{"formula": "InGaZnO4 (amorphous, quench rate = 3 K/ps)", "case": "O atom (bonded to 1 In, 1 Ga and 2 Zn at 1.91 to 2.33 Å), pristine structure from quench run 1", "xc": "HSE06 on r2SCAN geometries", "remark": "such values missed their lab check; a learned potential made the glass", "¹⁷O QCC (C_Q) [MHz]": 3.77}